ωB97M(2)//ωB97M-V run on gas-phase reaction TiCl3(StBu) → TiCl3(SH) + Me2C=CH2 (remark: not checked against measurements; a lower saddle may have been missed) finished: ΔH‡ (298 K), one step = 146.7 kJ mol⁻¹
r2SCAN-D4//ωB97X-D3(BJ) run on gas-phase reaction SiCl(CH3)3 + SiH3OSiOSiH3 → Si(CH3)3(SiCl(OSiH3)2), second reactant: a molecular model of a twofold Si, which is a silylene; surface modeled: silica (remark: not checked against measurements) finished: ΔH‡(298 K) relative to separated reactants on the singlet surface = 42.6 kJ mol⁻¹
RPBE//PBE0-D3(BJ) run on gas-phase reaction Al(CH3CH(CH2)CH3)2Cp → AlH(CH3CH(CH2)CH3)Cp + CH3C(CH2)CH3 (remark: the same calculation in ωB97M-V missed its lab check on main-group barriers) finished: enthalpy of activation at 298 K for a single step = 114.9 kJ mol⁻¹
ωB97M-V//ωB97X-D3(BJ) run on the gas-phase ligand exchange SiH2I2 + Al(CH3)3 → SiH2ICH3 + Al(CH3)2I (remark: not checked against measurements) finished: ΔH‡(298 K) relative to separated reactants on the singlet surface = 68.2 kJ mol⁻¹
r2SCAN-D4//ωB97X-D3(BJ) run on gas-phase reaction Si(CH3)3(N(CH3)2) + cyclo[OSiH2OSiH2OSiH2OSiH2] → Si(CH3)3(OSiH2OSiH2OSiH2OSiH2N(CH3)2), second reactant: a molecular model of a siloxane ring of four Si; surface modeled: silica (remark: not checked against measurements) finished: ΔH‡(298 K) relative to separated reactants on the singlet surface = 95.9 kJ mol⁻¹
PBE0-D3(BJ)//ωB97X-D3(BJ) run on homogeneous gas-phase protolytic reaction between SiH₂I₂ and N₂H₄ producing SiH₂INHNH₂ and HI (remark: the same calculation in ωB97M-V missed its lab check on activation energies; the saddle lies below the separated products) finished: ΔH‡(298 K) relative to separated reactants on the singlet surface = -0.5 kJ mol⁻¹
r2SCAN-D4//ωB97X-D3(BJ) run on oxidative addition reaction Rh(acac)(g) + HCl(g) → RhH(acac)Cl(g), acac: acetylacetonate (remark: the same calculation in ωB97M-V missed its lab check on activation energies; a ground state's spin is unsure) finished: 298 K activation enthalpy for the triplet channel measured from the separated-reactant asymptote = -89.5 kJ mol⁻¹
optB88-vdW//PBE0-D3(BJ) run on gas-phase reaction SiH3OH → SiHOH + H2 (remark: the same calculation in ωB97M-V missed its lab check on main-group barriers) finished: enthalpy of activation at 298 K for a single step = 242.8 kJ mol⁻¹
ωB97M(2)//PBE0-D3(BJ) run on gas-phase reaction SnF4 + NH3 → SnF3(NH2) + HF (remark: not checked against measurements; the saddle lies below the separated products; the reactants first form a complex; the barrier from the reactants' complex may be much higher) finished: ΔH‡ (298 K), one step, relative to separated reactants = -2.8 kJ mol⁻¹
ωB97M(2)//PBE0-D3(BJ) run on gas-phase reaction ZnMe(tBu) → ZnHMe + Me2C=CH2 (remark: not checked against measurements) finished: ΔH‡ (298 K), one step = 198.4 kJ mol⁻¹
r2SCAN-D4//ωB97X-D3(BJ) run on gas-phase oxidative addition CoCp(CO) + CH3OH → CoH(CH3O)Cp(CO) (remark: the same calculation in ωB97M-V missed its lab check on activation energies) finished: ΔH‡(298 K) relative to separated reactants on the singlet surface = 34.9 kJ mol⁻¹
ωB97M-V//ωB97X-D3(BJ) run on gas-phase abstraction Ir(MeCp)(chd) + OH → Ir(cyclo[C(CH2)CHCHCHCH])(chd) + H2O, chd: 1,3-cyclohexadiene (remark: this method missed its lab check on activation energies) finished: ΔH‡ (298 K, doublet path, vs. separated reactants) = 1.5 kJ mol⁻¹
ωB97M(2)//PBE0-D3(BJ) run on gas-phase reaction Ge(NMe2)4 + H2O → Ge(NMe2)3(OH) + HNMe2 (remark: not checked against measurements; the barrier from the reactants' complex may be much higher) finished: ΔH‡ (298 K), one step, relative to separated reactants = 70.5 kJ mol⁻¹
CCSD(T)//PBE0-D3(BJ) run on gas-phase reaction TaEt5 + H2S → TaEt4(SH) + C2H6 (remark: not checked against measurements; the barrier from the reactants' complex may be much higher) finished: ΔH‡ (298 K), one step, relative to separated reactants = 22.0 kJ mol⁻¹
PBE0-D3(BJ) run on gas-phase reaction P(NHMe)3 → PH(NHMe)2 + HN=CH2 (remark: not checked against measurements) finished: ΔH‡ (298 K), one step = 258.6 kJ mol⁻¹, entropy change from reactants to transition state at 298 K and 1 bar, one step = -7 J/(mol K)
ωB97M(2)//PBE0-D3(BJ) run on gas-phase reaction Hf(OEt)4 + NH3 → Hf(NH2)(OEt)3 + EtOH (remark: not checked against measurements; the saddle lies below the separated products; the barrier from the reactants' complex may be much higher) finished: ΔH‡ (298 K), one step, relative to separated reactants = 37.9 kJ mol⁻¹
PBE0-D3(BJ)//ωB97X-D3(BJ) run on the gas-phase reaction MoCl5 + cyclo[NHSiH2NHSiH2] → Mo(cyclo[NSiH2NHSiH2])Cl4 + HCl, second reactant: a molecular model of a silazane ring of two Si; surface modeled: silicon nitride (remark: not checked against measurements; a structure keeps a stray imaginary mode) finished: ΔH‡ (298 K, doublet path, vs. separated reactants) = -19.5 kJ mol⁻¹
rev-vdW-DF2//PBE0-D3(BJ) run on the gas-phase reaction Al(N(CH3)2)2(MeCp) → AlH(N(CH3)2)(MeCp) + CH3NCH2 (remark: the same calculation in ωB97M-V missed its lab check on main-group barriers) finished: enthalpy of activation at 298 K for a single step = 148.1 kJ mol⁻¹
optB88-vdW//PBE0-D3(BJ) run on gas-phase reaction Al(N(CH3)2)F2 → AlHF2 + CH3NCH2 (remark: the same calculation in ωB97M-V missed its lab check on main-group barriers; the saddle lies below the separated products) finished: enthalpy of activation at 298 K for a single step = 141.5 kJ mol⁻¹
r2SCAN-D4//PBE0-D3(BJ) run on gas-phase reaction MgMe2 + H2O → MgMe(OH) + CH4 (remark: not checked against measurements; the reactants first form a complex; the barrier from the reactants' complex may be much higher) finished: ΔH‡ (298 K), one step, relative to separated reactants = -51.3 kJ mol⁻¹
r2SCAN-D4//PBE0-D3(BJ) run on gas-phase reaction BCl2(NiPr2) → BHCl2 + iPrN=CMe2 (remark: not checked against measurements) finished: ΔH‡ (298 K), one step = 192.6 kJ mol⁻¹
PBE0-D3(BJ)//ωB97X-D3(BJ) run on the gas-phase reaction MoOF4 + Si(NH2)4 → MoO(NHSi(NH2)3)F3 + HF, second reactant: a molecular model of an amino group; surface modeled: silicon nitride (remark: not checked against measurements; part of the path wasn't followed, so the barrier may be higher) finished: ΔH‡(298 K) relative to separated reactants on the singlet surface = 13.6 kJ mol⁻¹
PW6B95-D3(BJ)//ωB97X-D3(BJ) run on gas-phase ligand-exchange reaction SiF₄ + AlH₃ → SiHF₃ + AlH₂F (remark: not checked against measurements) finished: ΔH‡(298 K) relative to separated reactants on the singlet surface = -14.6 kJ mol⁻¹
ωB97M-V//ωB97X-D3(BJ) run on gas-phase reaction NH3 + Si(OCH3)(OSiH3)3 → Si(OH)(OSiH3)3 + CH3NH2, second reactant: a molecular model of a methoxy group; surface modeled: silica (remark: not checked against measurements) finished: ΔH‡(298 K) relative to separated reactants on the singlet surface = 285.7 kJ mol⁻¹
r2SCAN-D4//PBE0-D3(BJ) run on gas-phase reaction CoBr2 + SiH4 → CoHBr + SiH3Br (remark: not checked against measurements; the saddle lies below the separated products; oxidative addition wasn't searched) finished: ΔH‡ (298 K), one step, relative to separated reactants = 67.1 kJ mol⁻¹
PBE0-D3(BJ)//ωB97X-D3(BJ) run on gas-phase oxygen transfer MoCp2 + N2O → MoOCp2 + N2 (remark: the same calculation in ωB97M-V missed its lab check on activation energies) finished: 298 K activation enthalpy for the triplet channel measured from the separated-reactant asymptote = 17.2 kJ mol⁻¹
PBE0-D3(BJ)//ωB97M-V run on gas-phase reaction Ta(O)Et3 → Ta(O)HEt2 + C2H4 (remark: not checked against measurements; the saddle lies below the separated products) finished: ΔH‡ (298 K), one step = 126.1 kJ mol⁻¹
PBE0-D3(BJ)//ωB97M-V run on the gas-phase reaction BH2(vinyl) → BH3 + C2H2 (remark: not checked against measurements; the saddle lies below the separated products) finished: ΔH‡ (298 K), one step = 167.1 kJ mol⁻¹
CCSD(T)//PBE0-D3(BJ) run on gas-phase reaction VO(OiPr)3 → VO(OH)(OiPr)2 + propene (remark: not checked against measurements) finished: ΔH‡ (298 K), one step = 244.0 kJ mol⁻¹
r2SCAN-D4//PBE0-D3(BJ) run on gas-phase reaction InMe2(NMe2) → InHMe2 + MeN=CH2 (remark: not checked against measurements) finished: ΔH‡ (298 K), one step = 126.7 kJ mol⁻¹
ωB97M-V//PBE0-D3(BJ) run on gas-phase reaction Ga(NEt2)3 + HF → GaF(NEt2)2 + HNEt2 (remark: not checked against measurements; the reactants first form a complex; the barrier from the reactants' complex may be much higher) finished: ΔH‡ (298 K), one step, relative to separated reactants = -48.0 kJ mol⁻¹, Δ‡G (one step, 298 K, 1 bar, from separated reactants) = -5 kJ mol⁻¹, Δ‡G (one step, 500 K, 1 bar, from separated reactants) = 27 kJ mol⁻¹, Δ‡G (one step, 700 K, 1 bar, from separated reactants) = 58 kJ mol⁻¹
PBE0-D3(BJ) run on gas-phase reaction Co(MeCp)(cod) + H2 → CoH(cod) + MeCpH, cod: 1,5-cyclooctadiene (remark: not checked against measurements; the products need a change of spin; oxidative addition wasn't searched) finished: ΔH‡ (298 K), one step, relative to separated reactants = 199.9 kJ mol⁻¹, ΔS_act at 298 K, 1 bar (one step, reactants at infinite separation) = -99 J/(mol K)